Calculated properties

At the DFT-PBEsol level, Zr4Ti4CuAg3 (I4mm, #107) shows a volumetric mass density of 7.217 g cm⁻³, a ⟨dNN⟩ of 2.797 Å, an a-axis lattice constant of 4.862 Å, a unit cell dimension c of 18.37 Å, an average nearest-neighbor distance around Ag (CN = 14) of 3.061 Å and an average nearest-neighbor distance around Cu (CN = 14) of 3.047 Å.
According to HISS, neutral B_i in La8Si5As (I-4, #82) (28-atom simulation cell) has a mean density of states in a window of roughly ±0.4 eV centred on EF of 0.435 states/eV per atom.
According to DFT-PBEsol, the (100) surface of FePt3Ga (C2/c) (6.5 Å film) has a surface formation energy of 1.69 J m-2.
According to r2SCAN+D3(BJ), neutral V_S (site 1 of 3) in Pt2S3 (R-3m, #166) (supercell of 30 atoms, under sulfur-rich conditions) has a ΔEf of 2.34 eV.
According to DFT-r2SCAN, a neutral N vacancy (next to 3 Cr and 3 W) in W2MoCrN4 (P-6m2) (32-atom cell) has a mean outward displacement of first-shell atoms from the defect site of 0.011 Å and a max. displacement of host atoms of 0.166 Å.
According to rev-vdW-DF2, the (110) face of Pd3Zn2O8 (C2/m, #12) (t_film = 10.0 Å) has an ionisation energy of 6.50 eV.
According to DFT-r2SCAN, BaSr3TiCoO8 (Amm2, #38) has a net spin moment of 0.07 μB per atom.
At the DFT-HSE06 level, the (11-20) face of Ga5N2P2Sb (R3m, #160) (t_film = 5.5 Å) (remark: doubtful: this k-mesh is coarse for a metal) shows an electron affinity (EA) of 4.23 eV.